[OFR2] orthorhombic SrCu₂O₃ in Pmmn, orthorhombic: DOS near E_F (about ±0.4 eV) = 0.299 states/eV per atom
[DFT-LDA] cubic Cd₃SbI₃ in Pm3̄m, cubic: DOS near E_F (about ±0.2 eV) = 0.321 states/eV per atom
[MACE-MPA-0+D3(BJ) (machine-learned potential)] trigonal HgInTeI in P3m1, trigonal (remark: without LO-TO splitting): maximum zone-center phonon frequency (no LO-TO splitting) = 196 cm-1
[PET-OMat-S (machine-learned potential)] cubic Sn₃CdS₄ in Pm3̄m, cubic: compression modulus = 58 GPa
[r2SCAN meta-GGA] VCu7 in Fm-3m: ρ_calc = 8.565 g/cm^3, nearest-neighbor distance averaged over all atoms = 2.571 Å, lattice constant a = 7.271 Å, average nearest-neighbor distance at the 12-coordinate V site = 2.571 Å
[DFT-LDA] hexagonal Hf₂RuAl₃ in P6₃/mmc, hexagonal (remark: doubtful: it includes the strain energy of another functional's geometry): formation energy from the elements = -0.56 eV per atom
[vdW-DF2] tetragonal KAgH₃ in I4/mmm, tetragonal: directionally averaged hole effective mass (harmonic mean) = 0.286 m0, G_VRH = 11.24 GPa, Young's modulus (Voigt–Reuss–Hill average) = 27.39 GPa, elastic modulus C11 = 29.33 GPa, elastic modulus C12 = 6.47 GPa
[HSE06+D3] monoclinic C₂H₆Se₆ in P2₁/c, monoclinic: V/N = 20.6 Å3/atom
[DFT (PBEsol)] trigonal BaYCu₂Ga₂ in P3̄m1, trigonal, -1.2% uniaxial strain along [1-100]: DOS near E_F (about ±0.2 eV) = 0.723 states/eV per atom, strain-induced change in total energy = 0.711 meV/atom, uniaxial stress (tension positive) = -0.894 GPa
[DFT-LDA] tetragonal V₄AlSn in I422, tetragonal, on the lattice of Ta4AlSn: DOS near E_F (about ±0.2 eV) = 1.021 states/eV per atom
[HSE06 hybrid DFT] monoclinic In₃GeBi in P2₁/m, monoclinic (remark: doubtful): DOS near E_F (about ±0.2 eV) = 0.400 states/eV per atom
[optB88-vdW] CrCu2 in I4/mmm (remark: not the ground state; doubtful): V/N = 11.7 Å3/atom
[MS-B86bl] hexagonal KBaAs in P6̄2m, hexagonal: V/N = 36.4 Å3/atom
[DFT (PBEsol)] orthorhombic SiO₂ in Ama2, orthorhombic, at 12 GPa: directionally averaged hole effective mass (harmonic mean) = 2.915 m0
[DFT (PBEsol)] tetragonal TiGeSe in P4/nmm, tetragonal: elastic modulus C44 = 80.16 GPa, polycrystalline Poisson's ratio ν (Hill average) = 0.217, polycrystalline longitudinal elastic wave velocity v_l = 5.858 km/s, polycrystalline shear wave velocity = 3.522 km/s, Debye temperature from elastic wave velocities = 454.9 K
[DFT (PBEsol)] trigonal PdRu₆Sn₄ in P3m1, trigonal: net magnetic moment μ = 0.11 μ_B/atom
[r2SCAN meta-GGA] orthorhombic RhCu₂Al₄ in Cmmm, orthorhombic, -1% biaxial strain in the (001) plane: DOS near E_F (about ±0.2 eV) = 0.231 states/eV per atom, avg. in-plane stress (+ = tension) = -2.928 GPa
[r2SCAN meta-GGA] LaMnTiGe2 in I-4m2 (remark: doubtful): net magnetic moment μ = 0.47 μ_B/atom
[DFT (PBEsol)] LaCuAl4Ge2 in R-3m: formation energy from the elements = -0.39 eV per atom
[SCAN] monoclinic YCuS₂ in C2/m, monoclinic, on the lattice of YCuSe2 (remark: doubtful): directionally averaged hole effective mass (harmonic mean) = 0.878 m0
[sX-LDA] chalcopyrite CdSiAs₂: calculated VBM–CBM gap = 1.13 eV [measured: band gap 1.55 eV (chalcopyrite)]
[r2SCAN-L] antiperovskite Ca₃SnO in Pm3̄m, cubic, +0.75% uniaxial strain along [111]: strain-induced change in total energy = 0.369 meV/atom, uniaxial stress (tension positive) = 0.952 GPa
[HSEsol] rhombohedral Ti₂IrGa₃ in R3̄m, rhombohedral: calculated VBM–CBM gap = 0.00 eV
[HSE06 hybrid DFT] orthorhombic Ag₂SnS₂Te in Imm2, orthorhombic: V/N = 27.6 Å3/atom